Calculated properties

| compound | symmetry | theory | reciprocal of the direction-averaged inverse hole effective mass [m₀] |
|---|---|---|---|
| PbHgS2 | P21/m | r²SCAN+rVV10 | 0.812 |